First-principles data

With PBE+D3(BJ), we obtain for WMoS2Se2 (P-6m2) (+1% biaxial strain in the (0001) plane) a strain along the (0001) plane normal of -0.345 %.
Calculations on ordered Mg₀.₁₂₅Zn₀.₈₇₅S (P3m1, trigonal) ((0001)-plane biaxial strain: +3%) with GGA-PBE yield a strain along the (0001) plane normal of -1.827 %.
With GGA-PBEsol, we obtain for ordered In₀.₅Ga₁.₅O₃ (R3, rhombohedral) ((0001)-plane biaxial strain: -1.2%) a strain along the (0001) plane normal of 1.012 %.
Calculations on PbTe (P6₃/mmc, hexagonal) ((0001)-plane biaxial strain: -4.5%) with GGA-PBE yield a strain along the (0001) plane normal of 3.989 %.